Cl-covered W(110) (5.3 Cl atoms per nm² on the terrace), etch step *WO2 + *Cl → WO2Cl(g) (the W is an adatom, and takes Cl from the terrace), surface area of 1.13 nm² per cell | RPBE//r2SCAN+rVV10 (remark: not checked against measurements) | activation energy barrier 0.83 eV | reverse activation energy from the adsorbed products 0.84 eV
otherwise clean GaN(10-10), with one Al atom in the nearest like top site that isn't bonded to the site, reaction H* + H* → H2(g) (recombinative desorption) at two bonded surface atoms (Ga-H and N-H), A = 1.32 nm² per surface cell | rev-vdW-DF2//r2SCAN+rVV10 (remark: r2SCAN+rVV10 missed its lab check on barriers) | barrier height 2.40 eV | reverse activation energy from the adsorbed products 0.75 eV
Si(001)-(2×1):H at an in-plane strain of +1.5%, reaction C (second layer) + Si (top layer) → C (top layer) + Si (second layer) (direct exchange between the top two layers; the two bonded atoms swap places directly, with no adatom or vacancy to help), A = 2.44 nm² per surface cell | rev-vdW-DF2//r2SCAN+rVV10 (remark: not checked against measurements) | barrier height 2.95 eV | barrier for the reverse reaction 3.44 eV
otherwise H-terminated Si(001)-(2×1), reaction SnH4(g) → SnH3* + H* (dissociative adsorption) at the two atoms of one dimer (bare Ge and bare Ge), A = 2.36 nm² per surface cell | ωB97M-V//r2SCAN+rVV10 with a CCSD(T) cluster correction (remark: r2SCAN+rVV10 missed its lab check on barriers) | Ea (relative to the adsorbed state) 0.18 eV | transition state energy with respect to the isolated reactants -0.32 eV | barrier for the reverse reaction 1.99 eV
m-ZrO2(-111), clean surface, ligand transfer O* + Hacnac → O-H* + acnac* (acnac = 4-iminopent-2-en-2-olate), which hands acnac to a top Zr atom (originally bonded to 6 O), surface area of 1.33 nm² per cell | rev-vdW-DF2//r2SCAN+rVV10 (remark: not checked against measurements; the barrier may be largely the molecule's release from another site) | activation energy Ea, referenced to the adsorbed state 0.42 eV | TS energy relative to separated reactants -1.38 eV | reverse activation barrier, Ea,rev 0.33 eV
α-cristobalite SiO2(101) with 4.9 single silanols per nm², reaction O-H* + InMe3 → O-InMe2* + CH4 (first ligand exchange), 1.63 nm² cell | ωB97M-V//r2SCAN+rVV10 (remark: r2SCAN+rVV10 missed its lab check on barriers) | Ea (relative to the adsorbed state) 0.72 eV | transition state energy with respect to the isolated reactants -0.13 eV | reverse activation energy from the adsorbed products 1.89 eV | overall barrier height, largest energy difference between any state and a later, higher one, counting desorption 0.72 eV
otherwise H-covered Si(001)-(2×1) with SB steps (nonrebonded), reaction GeH3* + H* → GeH2* + H2(g) (elimination from an adsorbed fragment; the group's H leaves with the other site's H) at two neighbouring atoms of a step's edge (Si-GeH3 and Si-H), A = 4.73 nm² per surface cell | rev-vdW-DF2//r2SCAN+rVV10 (remark: not checked against measurements) | barrier height 2.16 eV | reverse barrier height with respect to an intermediate 0.17 eV
TiN (100), bare, reaction [C5H7O2]* + Hf(NMe2)4 → NMe2* + [C5H7O2]Hf(NMe2)3* (Hf(NMe2)4 = tetrakis(dimethylamido)hafnium) at a full inhibitor layer of acetylacetone (enol) (bound by Hacac → C5H7O2* + ½ H2; 3.4 per nm²), A = 1.78 nm² per cell | r2SCAN+rVV10 (remark: not checked against measurements; from a constrained structure, not a true saddle; its electronic state is in doubt) | activation energy Ea referenced to the adsorbed state 3.62 eV
2×1 reconstruction of the clean Si(001) surface, reaction Te (adatom) + Si (top layer) → Te (top layer) + Si (adatom) (an adatom's exchange into the top layer), A = 2.36 nm² per surface cell | RPBE//r2SCAN+rVV10 (remark: not checked against measurements; a structure isn't fully relaxed) | barrier height 1.99 eV | barrier for the reverse reaction 1.22 eV
β-Si3N4(0001) with 6.0 NH2 and 6.0 NH per nm², etch step (*N)2(*NH)SiH + H2O(g) → (*N)2(*NH)Si(OH) + H2(g) (H2O replacing H), 1.50 nm² cell | rev-vdW-DF2//r2SCAN+rVV10 (remark: r2SCAN+rVV10 missed its lab check on barriers) | forward barrier from the adsorbed state 2.04 eV | barrier height relative to the separated reactants 1.49 eV | reverse activation energy relative to the adsorbed products 2.83 eV
F-covered Mo(110) (3.6 F atoms per nm² on the terrace), etch step *MoF2 + *F → MoF3(g) (the Mo is an adatom, and takes F from the terrace), surface area of 1.12 nm² per cell | rev-vdW-DF2//r2SCAN+rVV10 (remark: not checked against measurements) | activation energy barrier 0.82 eV
2×1-reconstructed clean Si(001) surface at +1.5% biaxial in-plane strain, reaction S (adatom) + Si (top layer) → S (top layer) + Si (adatom) (an adatom's exchange into the top layer), A = 2.44 nm² per surface cell | HSE06-D3(BJ)//r2SCAN+rVV10 (remark: not checked against measurements; a bare dimer is flat rather than buckled in some state; a higher saddle may lie on the way; a structure isn't fully relaxed; its electronic state is in doubt; on this stretched face a flat dimer may be lower; the path was followed in a higher electronic state) | barrier height 1.95 eV | barrier for the reverse reaction 0.65 eV
hydroxylated m-HfO2(-111) with 2.3 terminal and 2.3 bridging OH groups per nm², reaction O-H* + MoO2Cl2 → O-MoO2Cl* + HCl (first ligand exchange), A = 1.31 nm² per surface cell | ωB97M-V//r2SCAN+rVV10 (remark: r2SCAN+rVV10 missed its lab check on barriers; the saddle covers only part of the step) | Ea (relative to the adsorbed state) 0.75 eV | transition state energy with respect to the isolated reactants -1.59 eV | reverse barrier height with respect to an intermediate 0.69 eV | overall barrier height, largest energy difference between any state and a later, higher one, counting desorption 0.94 eV
amorphous Al3O3N, reaction Al-O + H2O → Al-OH + H-O of one molecule with one Al-O bond, at one 1.72 Å bond picked as typical, with the attacked Al bonded to 3 O and 1 N, and the leaving O to 3 Al at angles of 109° and 144° to the bond | rev-vdW-DF2 on r2SCAN+rVV10 geometries (remark: barely checked against measurements; a learned potential made the glass; other bonds change too; probably about 0.2 eV too low, to judge by coupled cluster on molecules; the search is unsure in glasses with a metal; includes the molecule's move from another atom, where it may react more easily; the attacked bond doesn't fully break) | barrier height from the molecule's lowest-energy configuration adjacent to the bond 0.21 eV
otherwise clean 2×1 surface of fully strained Si0.75Ge0.25(001) on Si, in-plane strain −1.0%, reaction Cl* + H* → HCl(g) (recombinative desorption) at neighbouring atoms of two dimers in one row (Si-Cl and Si-H), A = 2.36 nm² per surface cell | RPBE//r2SCAN+rVV10 (remark: r2SCAN+rVV10 missed its lab check on barriers; one random arrangement of the alloy; the saddle may be that of another motion) | barrier height 2.08 eV | reverse activation energy from the adsorbed products 0.06 eV | overall barrier height, largest energy difference between any state and a later, higher one, counting desorption 2.08 eV
W native oxide, modeled as a-WO3 with 4.1 OH/nm², reaction HfCp(OMe)3 → Hf(C5H5)(OMe)2* + OMe* (HfCp(OMe)3 = (cyclopentadienyl)trimethoxohafnium), A = 1.46 nm² per cell | r2SCAN+rVV10 (remark: this method missed its lab check on barriers; a lower path may exist; a structure isn't fully relaxed; one patch of a glass that a learned potential made; other bonds change too; the adsorbed molecule has a nearly broken bond) | activation energy Ea referenced to the adsorbed state 0.44 eV
NiAl(110) with 1.1 fluorine atoms per square nanometre on the terrace, etch step *AlF2 + *F → AlF3(g) (the Al is an adatom, and takes F from the terrace), surface area of 0.92 nm² per cell | r2SCAN+rVV10 (remark: not checked against measurements; another form of the site takes a further ligand with no barrier) | activation energy barrier 0.06 eV | reverse activation energy from the adsorbed products 0.21 eV | maximum energy climb along the path through desorption, from any state to a later one 1.49 eV
hydrogen-passivated germanium (110) surface, reaction Si2H6(g) + H* → SiH3* + SiH4(g) (exchange with a surface group; the molecule's Si atom gives one of its own H atoms to the leaving group, and takes the surface's) at a surface Ge atom, A = 1.36 nm² per surface cell | HSE06-D3(BJ)//r2SCAN+rVV10 (remark: not checked against measurements) | Ea (relative to the adsorbed state) 1.74 eV | transition state energy with respect to the isolated reactants 1.39 eV | reverse activation energy from the adsorbed products 2.05 eV | overall barrier height, largest energy difference between any state and a later, higher one, counting desorption 1.74 eV
clean GaN(000-1)-(2×2) surface with Ga adatoms, reaction Ga(CH3)3(g) → Ga(CH3)2* + CH3* (dissociative adsorption; Ga(CH3)2 goes to the N rest atom and CH3 to the Ga adatom) at an adatom and the nearest rest atom (bare Ga and bare N), A = 1.05 nm² per surface cell | r2SCAN+rVV10 (remark: this method missed its lab check on barriers) | Ea (relative to the adsorbed state) 0.02 eV | transition state energy with respect to the isolated reactants -2.24 eV | barrier for the reverse reaction 1.26 eV
pristine Cu(100) surface, etch step Cl2(g) → 2 Cl (each on 4 Cu) (Cl2 breaking its Cl-Cl bond), surface area of 1.01 nm² per cell | r2SCAN+rVV10 (remark: not checked against measurements; no saddle was found) | activation energy referenced to the starting configuration of the path 0.00 eV
amorphous Al2O3 with 7.2 OH per nm², reaction O-H* + RuCp2 → O-Ru(C5H5)* + CpH (RuCp2 = bis(cyclopentadienyl)ruthenium), 1.11 nm² cell | rev-vdW-DF2//r2SCAN+rVV10 (remark: r2SCAN+rVV10 missed its lab check on barriers; one patch of a glass that a learned potential made; the slab has a lower form) | activation energy Ea referenced to the adsorbed state 2.02 eV | TS energy relative to separated reactants 1.24 eV
amorphous TiO2 surface with an OH density of 4.1 nm⁻², reaction EtOH → OEt* + H* (by O-H scission; EtOH = ethanol), A = 1.46 nm² per cell | rev-vdW-DF2//r2SCAN+rVV10 (remark: r2SCAN+rVV10 missed its lab check on barriers; one patch of a glass that a learned potential made; the saddle may be that of another motion) | activation energy Ea referenced to the adsorbed state 0.48 eV | TS energy relative to separated reactants -0.59 eV
hydroxylated hexagonal La2O3(0001), with 10.0 OH per nm², reaction O-H* + O-Hf(NMe2)3* → (O)2Hf(NMe2)2* + HNMe2 (later ligand exchange; following O-H* + Hf(NMe2)4 → O-Hf(NMe2)3* + HNMe2; the grafted Hf is bonded to one O and two OH of the surface), 1.20 nm² cell | RPBE//r2SCAN+rVV10 (remark: r2SCAN+rVV10 missed its lab check on barriers) | barrier height 0.18 eV | reverse activation energy from the adsorbed products 0.81 eV | overall barrier height, largest energy difference between any state and a later, higher one, counting desorption 0.18 eV
pristine Ru(0001), reaction H2 → H* + H*, A = 1.01 nm² per cell | r2SCAN+rVV10 (remark: this method missed its lab check on barriers; the adsorbed molecule has a nearly broken bond) | activation energy Ea referenced to the adsorbed state 0.02 eV